Calculated properties

* HfTiSi4 (F222), neutral Ti-on-Si antisite (10-fold site), 36-atom cell: DFT (PBEsol) average DOS within approximately ±0.4 eV of the Fermi level 0.413 states/eV per atom
* tetragonal PbMgO2 (P4/nmm, no. 129): SevenNet-l3i5+D3(BJ) (machine-learned potential) formation energy per atom -1.64 eV/atom
* InAlPBi (Pmm2): DFT (PBEsol) atomic volume 28.2 Å3/atom
* O3-sodium cobalt oxide: hybrid DFT (HSE06) calculated maximum bandgap in the neighbourhood of the Fermi energy 4.048 eV, calculated gap between the highest occupied and lowest unoccupied levels 4.048 eV